Simulation summary

(10-12)-oriented ScBeB surface (space group P6_3/mmc) by r²SCAN -> electron work function 3.76 eV
(01-15)-oriented Co7Pt6 surface (space group R-3m) by r²SCAN -> electron work function 4.71 eV
SrRu2Rh2B4 (space group P-4), (310) surface by r²SCAN -> electron work function 4.28 eV
(11-20)-oriented Hf6Al7 surface (space group R-3m) by r²SCAN -> electron work function 4.28 eV
Ca3Co4Ge4 (space group I-43m), (110) surface by r²SCAN -> electron work function 2.76 eV
(111)-oriented LiNbGa2 surface (space group P4/mmm) by PBEsol -> electron work function 4.19 eV
(10-10)-oriented Tc2Os3C surface (space group P-3m1) by r²SCAN -> electron work function 4.94 eV
C11b NbSi2 (space group I4/mmm), (110) surface by r²SCAN -> electron work function 3.89 eV [measured: NbSi2 (P6222): work function = 4.34 eV]
TaMo (space group Cmmm), (151) surface by r²SCAN -> electron work function 4.36 eV
Ta2BeB2 (space group P4/mbm), (310) surface by r²SCAN -> electron work function 4.23 eV
TiTa2 (space group P-3m1), (01-12) surface by r²SCAN+rVV10 -> electron work function 4.15 eV
(110)-oriented LiAuZn2 surface (space group Fm-3m) by r²SCAN -> electron work function 4.27 eV